Within r2SCAN, AgCNH2S2 (I-42d, No. 122) is found to have a Pugh ratio (K/G) of 2.24, a speed of sound (longitudinal) of 4.01 km/s, a transverse speed of sound of 2.12 km/s, an average sound velocity of 2.37 km/s, a Debye temperature θ_D of 294 K and a theoretical minimum κ_L of 0.79 W/m·K.
Zr2ZnSi (Amm2, No. 38) was studied in r2SCAN (remark: metallic, and in good metals electrons carry most of the heat), where its Pugh ratio (K/G) equals 1.58, its speed of sound (longitudinal) equals 6.24 km/s, its transverse speed of sound equals 3.66 km/s, its average sound velocity equals 4.05 km/s, its Debye temperature θ_D equals 457 K and its theoretical minimum κ_L equals 1.1 W/m·K.
La4RuGe (C2/c, No. 15) was studied in r2SCAN (remark: metallic, and in good metals electrons carry most of the heat), where its Pugh ratio (K/G) equals 1.85, its speed of sound (longitudinal) equals 3.01 km/s, its transverse speed of sound equals 1.68 km/s, its average sound velocity equals 1.87 km/s, its Debye temperature θ_D equals 180 K and its theoretical minimum κ_L equals 0.37 W/m·K.
Within r2SCAN+rVV10, salesite (copper(II) hydroxide iodate) is found to have a Pugh ratio (K/G) of 1.63, a speed of sound (longitudinal) of 3.56 km/s, a transverse speed of sound of 2.07 km/s, an average sound velocity of 2.30 km/s, a Debye temperature θ_D of 300 K and a theoretical minimum κ_L of 0.83 W/m·K.
InAsTe3 (P21/m) was studied in r2SCAN+rVV10, where its Pugh ratio (K/G) equals 1.86, its speed of sound (longitudinal) equals 2.93 km/s, its transverse speed of sound equals 1.64 km/s, its average sound velocity equals 1.83 km/s, its Debye temperature θ_D equals 175 K and its theoretical minimum κ_L equals 0.36 W/m·K.
tricopper silicide (C2/m, No. 12) was studied in r2SCAN (remark: metallic, and in good metals electrons carry most of the heat), where its Pugh ratio (K/G) equals 2.85, its speed of sound (longitudinal) equals 5.51 km/s, its transverse speed of sound equals 2.69 km/s, its average sound velocity equals 3.03 km/s, its Debye temperature θ_D equals 397 K and its theoretical minimum κ_L equals 1.2 W/m·K.
Within r2SCAN, La2Ni9Si (Cmmm) (remark: metallic, and in good metals electrons carry most of the heat) is found to have a Pugh ratio (K/G) of 2.39, a speed of sound (longitudinal) of 5.31 km/s, a transverse speed of sound of 2.75 km/s, an average sound velocity of 3.08 km/s, a Debye temperature θ_D of 380 K and a theoretical minimum κ_L of 1.0 W/m·K.
Within r2SCAN, AcAuSbH (P3m1) is found to have a Pugh ratio (K/G) of 1.79, a speed of sound (longitudinal) of 3.51 km/s, a transverse speed of sound of 1.99 km/s, an average sound velocity of 2.21 km/s, a Debye temperature θ_D of 233 K and a theoretical minimum κ_L of 0.52 W/m·K.
Within r2SCAN, SmNiGe2 (Cmcm, No. 63) (remark: metallic, and in good metals electrons carry most of the heat) is found to have a Pugh ratio (K/G) of 2.07, a speed of sound (longitudinal) of 4.68 km/s, a transverse speed of sound of 2.54 km/s, an average sound velocity of 2.83 km/s, a Debye temperature θ_D of 321 K and a theoretical minimum κ_L of 0.79 W/m·K.
Mg4PdAg3 (P4/mmm, No. 123) was studied in r2SCAN (remark: metallic, and in good metals electrons carry most of the heat), where its Pugh ratio (K/G) equals 2.45, its speed of sound (longitudinal) equals 4.35 km/s, its transverse speed of sound equals 2.23 km/s, its average sound velocity equals 2.50 km/s, its Debye temperature θ_D equals 287 K and its theoretical minimum κ_L equals 0.73 W/m·K.
Within r2SCAN, MgCoRu2C (P4/mmm) (remark: metallic, and in good metals electrons carry most of the heat) is found to have a Pugh ratio (K/G) of 1.88, a speed of sound (longitudinal) of 6.66 km/s, a transverse speed of sound of 3.72 km/s, an average sound velocity of 4.14 km/s, a Debye temperature θ_D of 532 K and a theoretical minimum κ_L of 1.5 W/m·K.
La2Pd3AuSn2 (P3m1, No. 156) was studied in r2SCAN (remark: metallic, and in good metals electrons carry most of the heat), where its Pugh ratio (K/G) equals 2.89, its speed of sound (longitudinal) equals 3.61 km/s, its transverse speed of sound equals 1.75 km/s, its average sound velocity equals 1.97 km/s, its Debye temperature θ_D equals 208 K and its theoretical minimum κ_L equals 0.50 W/m·K.
Within r2SCAN, SrAg2SiSe2S2 (C2, No. 5) is found to have a Pugh ratio (K/G) of 2.69, a speed of sound (longitudinal) of 3.75 km/s, a transverse speed of sound of 1.87 km/s, an average sound velocity of 2.10 km/s, a Debye temperature θ_D of 218 K and a theoretical minimum κ_L of 0.51 W/m·K.
Within r2SCAN, KAlF4 (P21/m) is found to have a Pugh ratio (K/G) of 1.79, a speed of sound (longitudinal) of 5.28 km/s, a transverse speed of sound of 2.99 km/s, an average sound velocity of 3.32 km/s, a Debye temperature θ_D of 414 K and a theoretical minimum κ_L of 1.1 W/m·K.
Within r2SCAN, Ta2Ni3Pt2 (C2/m) (remark: metallic, and in good metals electrons carry most of the heat) is found to have a Pugh ratio (K/G) of 2.90, a speed of sound (longitudinal) of 4.83 km/s, a transverse speed of sound of 2.35 km/s, an average sound velocity of 2.64 km/s, a Debye temperature θ_D of 328 K and a theoretical minimum κ_L of 0.92 W/m·K.
Hg3Te2S (Imm2, No. 44) was studied in r2SCAN+rVV10, where its Pugh ratio (K/G) equals 3.65, its speed of sound (longitudinal) equals 2.88 km/s, its transverse speed of sound equals 1.29 km/s, its average sound velocity equals 1.46 km/s, its Debye temperature θ_D equals 137 K and its theoretical minimum κ_L equals 0.31 W/m·K.
Within r2SCAN, Sr2Ir12Si7 (P-6, No. 174) (remark: metallic, and in good metals electrons carry most of the heat) is found to have a Pugh ratio (K/G) of 2.46, a speed of sound (longitudinal) of 5.01 km/s, a transverse speed of sound of 2.57 km/s, an average sound velocity of 2.88 km/s, a Debye temperature θ_D of 346 K and a theoretical minimum κ_L of 0.92 W/m·K.
Y6RhGa2 (P-62m, No. 189) was studied in r2SCAN (remark: metallic, and in good metals electrons carry most of the heat), where its Pugh ratio (K/G) equals 2.39, its speed of sound (longitudinal) equals 4.25 km/s, its transverse speed of sound equals 2.20 km/s, its average sound velocity equals 2.47 km/s, its Debye temperature θ_D equals 249 K and its theoretical minimum κ_L equals 0.55 W/m·K.
ZnScGaO4 (Imma, No. 74) was studied in r2SCAN, where its Pugh ratio (K/G) equals 2.26, its speed of sound (longitudinal) equals 7.33 km/s, its transverse speed of sound equals 3.87 km/s, its average sound velocity equals 4.32 km/s, its Debye temperature θ_D equals 577 K and its theoretical minimum κ_L equals 1.7 W/m·K.
Sc3VO (P4/mmm, No. 123) was studied in r2SCAN (remark: metallic, and in good metals electrons carry most of the heat), where its Pugh ratio (K/G) equals 1.66, its speed of sound (longitudinal) equals 6.76 km/s, its transverse speed of sound equals 3.91 km/s, its average sound velocity equals 4.34 km/s, its Debye temperature θ_D equals 497 K and its theoretical minimum κ_L equals 1.2 W/m·K.
Cr2FeB2 (P4/mbm, No. 127) was studied in r2SCAN (remark: metallic, and in good metals electrons carry most of the heat), where its Pugh ratio (K/G) equals 1.34, its speed of sound (longitudinal) equals 9.06 km/s, its transverse speed of sound equals 5.55 km/s, its average sound velocity equals 6.12 km/s, its Debye temperature θ_D equals 883 K and its theoretical minimum κ_L equals 2.6 W/m·K.
Within r2SCAN, La2CuAsS5 (Cmc2_1, No. 36) is found to have a Pugh ratio (K/G) of 3.67, a speed of sound (longitudinal) of 4.33 km/s, a transverse speed of sound of 1.94 km/s, an average sound velocity of 2.19 km/s, a Debye temperature θ_D of 232 K and a theoretical minimum κ_L of 0.58 W/m·K.
Y6As2Te3Se (C2/m, No. 12) was studied in r2SCAN+rVV10 (remark: metallic, and in good metals electrons carry most of the heat), where its Pugh ratio (K/G) equals 1.64, its speed of sound (longitudinal) equals 4.76 km/s, its transverse speed of sound equals 2.76 km/s, its average sound velocity equals 3.06 km/s, its Debye temperature θ_D equals 306 K and its theoretical minimum κ_L equals 0.64 W/m·K.
La2Au3Zn4Al (P-4m2, No. 115) was studied in r2SCAN (remark: metallic, and in good metals electrons carry most of the heat), where its Pugh ratio (K/G) equals 4.13, its speed of sound (longitudinal) equals 3.59 km/s, its transverse speed of sound equals 1.53 km/s, its average sound velocity equals 1.73 km/s, its Debye temperature θ_D equals 189 K and its theoretical minimum κ_L equals 0.50 W/m·K.